Simulation summary

Task: estimate the r²SCAN+rVV10 result for the band of the rock of SiH2 bonded to C and Si (mixed with the motion of the slab's own bonds; one mode per cell) at the reacting site after the step SiH3CH3(g) → SiH2CH3* + H* (at the two atoms of one dimer (bare Si and bare Si)) on clean (2 × 1) Si(001) surface (supercell cross-section 2.4 nm²) (remark: the product may have lower forms).
Answer: participation of the named motion in the band 55 %

Q: What does r²SCAN+rVV10 give for the band of the bend of OH bonded to Si (mixed with the Si-O stretch of OH bonded to Si; motion of the slab's own bonds; the higher in wavenumber of 2 such; one mode per cell) at the reacting site after the step O-H* + O-SiMe2(NMe2)* → (O)2SiMe2* + HNMe2 (earlier: SiMe2(NMe2)2 binds at O-H and loses NMe2 as HNMe2) on amorphous SiO2 with 4.1 OH per nm² (1.5 nm² cell) (remark: one small patch, and a learned potential made the glass; the product may have lower forms)?
A: The participation of the named motion in the band is 36 %.

Q: What does r²SCAN+rVV10 give for the band of the twist of NH2 bonded to two Si (mixed with the Mo-N stretch of N bonded to Mo and Si; one mode per cell) at the reacting site before the step N-MoCl4* + NH3 → N-MoCl3(NH2)* + HCl (earlier: MoCl5 binds at N-H and loses Cl as HCl; one surface proton had also moved) on (0001) face of beta-Si3N4 carrying 6.0 NH2 sites and 6.0 NH sites per nm² (supercell cross-section 1.5 nm²)?
A: The participation of the named motion in the band is 49 %.